DFT results

Task: estimate the PBEsol on HSE06 geometries result for interstitial H next to interstitial N in wurtzite GaN [P63mc] (charge +1, spin 1/2, about C1 symmetry, nucleus: Ga with 4 N at 1.89 to 1.99 Å, 2.73 Å from the atom with the most spin) (remark: the isotropic part lacks core polarization).
Answer: Fermi contact term for ⁶⁹Ga 82.0 MHz and axial hyperfine coupling constant b of ⁶⁹Ga (with A∥ = a + 2b) 15.9 MHz